r2SCAN run on Ca3PdCu intermetallic in No. 11 finished: volume = 26 Å³/atom